First-principles data

[PBEsol] LiFe6Ga4 [R-3m, no. 166]: density of electronic states g(E) within roughly 0.4 eV on either side of the Fermi level = 0.580 states/eV per atom, spin polarization P close to the Fermi level = -32.60 %, max. atomic spin moment m_s = 1.970 μ_B
[r2SCAN] CsOs2O6 [Fd-3m], at 3 GPa: density of electronic states g(E) within roughly 0.4 eV on either side of the Fermi level = 0.566 states/eV per atom
[PBEsol] La4Mn3CoSi4 [Pmm2, no. 25]: density of electronic states g(E) within roughly 0.4 eV on either side of the Fermi level = 0.912 states/eV per atom, spin polarization P close to the Fermi level = -38.11 %, max. atomic spin moment m_s = 1.772 μ_B
[WC] Mo3Ti4N7 [C2/m, no. 12], using the Zr3Ti4N7 cell parameters: density of electronic states g(E) within roughly 0.4 eV on either side of the Fermi level = 0.448 states/eV per atom